amorphous In-Ga oxide (In:Ga = 1:2), Ga atom (bonded to 4 O at 1.82 to 1.86 Å), defect-free, quenched sample 6 by HSE06 on r2SCAN geometries (remark: such values missed their lab check; a learned potential made the glass) => quadrupole coupling C_Q of ⁷¹Ga -10.2 MHz
gallium zinc oxide (amorphous, 2 Ga per 1 Zn), Ga atom (bonded to 4 O; 3.73 Å from the defect) at an O vacancy with one H 3.6 Å away (charge -1; as H on metal; the missing O was bonded to 2 Ga and 1 Zn; the metals nearest to the vacant site are Ga at 1.5 Å, Ga at 1.6 Å, Zn at 2.1 Å, Ga at 3.2 Å and Ga at 3.2 Å) by HSE06 on r2SCAN geometries (remark: such values missed their lab check; a learned potential made the glass; metals trap two of the electrons; includes a lasting rearrangement of the glass) => quadrupole coupling C_Q of ⁷¹Ga -15.0 MHz
amorphous 1:4:1 indium-gallium-zinc oxide, Ga atom (bonded to 5 O; to 4 O without the defect; 3.59 Å from the defect) at an O vacancy holding one H (charge +1; as H on metal; the missing O was bonded to 1 In, 1 Ga and 1 Zn; nearest metals Ga at 1.9 Å, In at 2.2 Å, Zn at 2.2 Å, Ga at 3.4 Å and Ga at 3.6 Å) by LAK on r2SCAN geometries (remark: such values missed their lab check; a learned potential made the glass) => quadrupole coupling C_Q of ⁷¹Ga -26.5 MHz
indium gallium oxide (amorphous, 1 In per 5 Ga), Ga atom (neighbours O at 1.94, 1.94, 1.97, 2.00 and 2.26 Å; H at 1.65 Å; nearest metal Ga at 2.89 Å; 1.65 Å from the defect) at interstitial H (charge -1; as H on metal; nearest metals Ga at 1.6 Å, Ga at 1.7 Å, Ga at 2.7 Å, Ga at 3.1 Å and Ga at 3.1 Å) by LAK on r2SCAN geometries (remark: such values missed their lab check; a learned potential made the glass; usually not the lowest form at this charge; the sign means little, as η is near 1) => quadrupole coupling C_Q of ⁷¹Ga 10.0 MHz, field-gradient asymmetry η 0.87
amorphous Ga-Zn oxide (Ga:Zn = 5:1), Ga atom (bonded to 4 O at 1.82 to 1.89 Å), defect-free, quenched sample 8 by HSE06 on r2SCAN geometries (remark: such values missed their lab check; a learned potential made the glass) => quadrupole coupling C_Q of ⁷¹Ga 14.4 MHz
amorphous 2:3:1 indium-gallium-zinc oxide, Ga atom (neighbours O at 1.79, 1.84, 1.88 and 1.89 Å; nearest metal Ga at 2.96 Å; 1.93 Å from the defect) at an O vacancy (charge +2; the missing O was bonded to 1 In and 2 Ga; nearest metals Ga at 1.9 Å, Ga at 2.3 Å, In at 2.5 Å, In at 3.0 Å and Ga at 3.2 Å) by LAK on r2SCAN geometries (remark: such values missed their lab check; a learned potential made the glass) => quadrupole coupling C_Q of ⁷¹Ga 19.7 MHz, field-gradient asymmetry η 0.41
Ga$_{2}$O$_{3}$ with an amorphous structure, Ga atom (bonded to 4 O; 4.00 Å from the defect) at interstitial H (charge +1; as a hydroxyl; nearest metals Ga at 2.3 Å, Ga at 2.3 Å, Ga at 2.5 Å, Ga at 2.5 Å and Ga at 3.1 Å) by LAK on r2SCAN geometries (remark: such values missed their lab check; a learned potential made the glass; the sign means little, as η is near 1) => quadrupole coupling C_Q of ⁷¹Ga -13.8 MHz
amorphous 3:2:1 indium-gallium-zinc oxide, Ga atom (bonded to 4 O; 3.28 Å from the defect) at an O vacancy (charge 0; the missing O was bonded to 4 In; nearest metals In at 1.7 Å, In at 2.1 Å, In at 2.1 Å, In at 2.3 Å and Ga at 3.3 Å) by r²SCAN (remark: such values missed their lab check; a learned potential made the glass) => quadrupole coupling C_Q of ⁷¹Ga -17.6 MHz, field-gradient asymmetry η 0.71
low-density amorphous InGaZnO$_{4}$ (5.53 g/cm³), Ga atom (bonded to 4 O; 3.92 Å from the defect) at an O vacancy (charge +2; the missing O was bonded to 1 In, 1 Ga and 2 Zn; nearest metals Zn at 1.5 Å, Ga at 2.3 Å, In at 2.4 Å, Ga at 3.2 Å and Zn at 3.3 Å) by LAK on r2SCAN geometries (remark: such values missed their lab check; a learned potential made the glass; the sign means little, as η is near 1) => quadrupole coupling C_Q of ⁷¹Ga 13.8 MHz
amorphous 2:1:3 indium-gallium-zinc oxide, Ga atom (bonded to 4 O; 3.75 Å from the defect) at an O vacancy holding one H (charge +1; as H on metal; the missing O was bonded to 2 In and 1 Ga; nearest metals In at 2.1 Å, In at 2.3 Å, Ga at 2.7 Å, Zn at 3.0 Å and Ga at 3.2 Å) by r²SCAN (remark: such values missed their lab check; a learned potential made the glass; includes a lasting rearrangement of the glass) => quadrupole coupling C_Q of ⁷¹Ga 13.6 MHz, field-gradient asymmetry η 0.47
amorphous In-Ga-Zn oxide (In:Ga:Zn = 1:3:2), Ga atom (bonded to 4 O; 2.36 Å from the defect) at an O vacancy (charge +2; the missing O was bonded to 3 Ga; nearest metals Ga at 1.9 Å, Ga at 2.1 Å, Ga at 2.4 Å, Ga at 3.3 Å and Ga at 3.3 Å) by LAK on r2SCAN geometries (remark: such values missed their lab check; a learned potential made the glass; includes a lasting rearrangement of the glass) => quadrupole coupling C_Q of ⁷¹Ga 18.2 MHz
amorphous 4:1:1 indium-gallium-zinc oxide, Ga atom (bonded to 5 O at 1.86 to 1.98 Å), no defects, quench #7 by HSE06 on r2SCAN geometries (remark: such values missed their lab check; a learned potential made the glass) => quadrupole coupling C_Q of ⁷¹Ga 10.8 MHz